DFT results

wurtzite zinc oxide, N$_{\mathrm{O}}$–Cu$_{\mathrm{Zn}}$ center, charge +2, spin 1, about Cs symmetry, nucleus: Zn with 3 O at 1.95 Å and 1 N at 2.13 Å, 2.13 Å from the atom with the most spin; DD-PBE0 on HSE06 geometries; quadrupole coupling eQVzz/h of ⁶⁷Zn 32.9 MHz; net spin on the atom (in its Voronoi cell) 0.022 electrons